We ran r²SCAN on ZrFe<sub>2</sub>Si<sub>2</sub> [I4/mmm] (spin-restricted) and found that its computed band gap is 0.00 eV.